Computed values

1. NbI3Br (space group C2): r2SCAN+rVV10 net magnetization 0.0 μ_B/atom
2. Tb2Rh3Si (space group #166): r2SCAN meta-GGA (remark: 4f moments left out) net magnetization 0.0 μ_B/atom
3. Hf2NbO6Br (space group #6): r2SCAN+rVV10 net magnetization 0.0 μ_B/atom
4. YPdAs (space group #186): r2SCAN meta-GGA net magnetization 0.0 μ_B/atom